Calculated properties

With HSE06, on the structure from r2SCAN+U, we obtain for MnNbCl6 in R-3 an optical permittivity ε_opt of 4.00.
Calculations on the (210) surface of Nb5Sb4 in I4/m with r²SCAN (remark: perhaps lowered by a distortion) yield a specific surface energy of 0.95 J m⁻².